First-principles data

PrCo4B3 (P4/nbm) by PBE → bulk modulus 158 GPa